Simulation summary

An O atom (bonded to 3 In and 1 Zn; 2.97 Å from the defect) at an O vacancy holding one H (charge -1; as H on metal; the missing O was bonded to 4 In; nearest metals In at 1.7 Å, In at 2.4 Å, In at 2.5 Å, In at 2.5 Å and Zn at 2.8 Å) in amorphous indium zinc oxide with an atomic In:Zn ratio of 2:1 was studied in DFT-r2SCAN (remark: such values missed their lab check; a learned potential made the glass; it may ionize in a larger cell; metals trap two of the electrons, and in HSE06 such forms are almost never as stable as charge +1; includes a lasting rearrangement of the glass), where its ¹⁷O QCC (C_Q) equals 1.78 MHz and its asymmetry parameter η of the electric field gradient tensor equals 0.68.
Within DFT-r2SCAN, an O atom (bonded to 1 In and 2 Ga; to 2 Ga and 1 Zn without the defect; 2.61 Å from the defect) at an O vacancy holding two H (charge 0; as two H on metals; the missing O was bonded to 2 In, 1 Ga and 1 Zn; nearest metals In at 2.0 Å, Ga at 2.3 Å, Zn at 2.6 Å, In at 2.6 Å and Zn at 3.5 Å) in InGaZnO4 (amorphous, low density, 4.75 g/cm³) (remark: such values missed their lab check; a learned potential made the glass; includes a lasting rearrangement of the glass) is found to have a ¹⁷O QCC (C_Q) of 5.19 MHz and an asymmetry parameter η of the electric field gradient tensor of 0.44.
Within LAK on r²SCAN geometries, an O atom (bonded to 3 In and 1 Ga; 3.65 Å from the defect) at an O vacancy (charge +2; the missing O was bonded to 4 In; nearest metals In at 2.3 Å, In at 2.4 Å, In at 2.5 Å, In at 2.8 Å and In at 3.0 Å) in amorphous indium gallium oxide with an atomic In:Ga ratio of 2:1 (remark: such values missed their lab check; a learned potential made the glass) is found to have a ¹⁷O QCC (C_Q) of -1.97 MHz.
Within DFT-r2SCAN, an O atom (bonded to 1 In and 2 Ga; 3.83 Å from the defect) at an O vacancy holding two H (charge 0; as two H on metals; the missing O was bonded to 3 Ga; nearest metals Ga at 2.0 Å, Ga at 2.1 Å, Ga at 2.5 Å, Ga at 3.4 Å and In at 3.5 Å) in amorphous In-Ga oxide (In:Ga = 1:5) (remark: such values missed their lab check; a learned potential made the glass) is found to have a ¹⁷O QCC (C_Q) of 4.86 MHz and an asymmetry parameter η of the electric field gradient tensor of 0.25.
An O atom (bonded to 1 Ga and 3 Zn at 1.84 to 2.16 Å) in amorphous In-Ga-Zn oxide (In:Ga:Zn = 1:4:1) (defect-free, quenched sample 8) was studied in r²SCAN with semicore states (remark: such values missed their lab check; a learned potential made the glass; the sign means little, as η is near 1), where its ¹⁷O QCC (C_Q) equals -3.38 MHz.
Within LAK on r²SCAN geometries, an O atom (bonded to 1 Ga and 2 Zn; to 1 Ga and 3 Zn without the defect; 2.61 Å from the defect) at interstitial H (charge -1; as H on metal; nearest metals Zn at 1.6 Å, In at 1.9 Å, In at 2.8 Å, Ga at 3.1 Å and In at 3.4 Å) in amorphous In-Ga-Zn oxide (In:Ga:Zn = 3:2:1) (remark: such values missed their lab check; a learned potential made the glass; usually not the lowest form at this charge; includes a lasting rearrangement of the glass) is found to have a ¹⁷O QCC (C_Q) of 3.76 MHz.
Within HSE06 on r²SCAN geometries, an O atom (bonded to 2 Ga and 1 Zn; 2.85 Å from the defect) at an O vacancy holding one H (charge -1; as H on metal; the missing O was bonded to 2 Ga and 1 Zn; nearest metals Zn at 1.7 Å, Ga at 1.7 Å, Ga at 2.1 Å, Zn at 3.4 Å and Ga at 3.5 Å) in amorphous gallium zinc oxide with an atomic Ga:Zn ratio of 1:1 (remark: such values missed their lab check; a learned potential made the glass; metals trap two of the electrons) is found to have a ¹⁷O QCC (C_Q) of 5.44 MHz.
An O atom (bonded to 3 Ga at 1.86 to 1.94 Å) in Ga2O3 (amorphous) (quenched structure 7, no defects) was studied in r²SCAN with semicore states (remark: such values missed their lab check; a learned potential made the glass), where its ¹⁷O QCC (C_Q) equals 5.14 MHz.
Within HSE06 on r²SCAN geometries, an O atom (bonded to 1 In, 1 Ga and 1 Zn; 2.87 Å from the defect) at an O vacancy (charge 0; the missing O was bonded to 1 Ga and 3 Zn; nearest metals Ga at 1.6 Å, Zn at 1.7 Å, Zn at 1.8 Å, Zn at 2.7 Å and Zn at 3.0 Å) in a-InGaZnO (In:Ga:Zn = 1:3:6) (remark: such values missed their lab check; a learned potential made the glass) is found to have a ¹⁷O QCC (C_Q) of 4.35 MHz.
Within HSE06 on r²SCAN geometries, an O atom (bonded to 1 In and 3 Zn; 3.79 Å from the defect) at interstitial H (charge -1; as a hydroxyl; nearest metals Zn at 2.3 Å, Zn at 2.5 Å, In at 2.6 Å, In at 2.6 Å and In at 2.8 Å) in amorphous indium zinc oxide with an atomic In:Zn ratio of 1:2 (remark: such values missed their lab check; a learned potential made the glass; it may ionize in a larger cell; metals trap two of the electrons, and in HSE06 such forms are almost never as stable as charge +1; includes a lasting rearrangement of the glass) is found to have a ¹⁷O QCC (C_Q) of 1.27 MHz.
An O atom (bonded to 2 In and 2 Zn at 2.10 to 2.20 Å) in amorphous indium zinc oxide with an atomic In:Zn ratio of 1:3 (quenched structure 5, no defects) was studied in r²SCAN with semicore states (remark: such values missed their lab check; a learned potential made the glass), where its ¹⁷O QCC (C_Q) equals 3.28 MHz.
Within LAK on r²SCAN geometries, an O atom (bonded to 1 In and 2 Ga; to 2 In and 1 Ga without the defect; 2.82 Å from the defect) at interstitial H (charge -1; as a hydroxyl; nearest metals Ga at 2.3 Å, Ga at 2.4 Å, In at 2.7 Å, In at 2.8 Å and In at 3.0 Å) in a-InGaZnO (In:Ga:Zn = 2:3:1) (remark: such values missed their lab check; a learned potential made the glass; metals trap two of the electrons, and in HSE06 such forms are almost never as stable as charge +1; includes a lasting rearrangement of the glass) is found to have a ¹⁷O QCC (C_Q) of 4.76 MHz.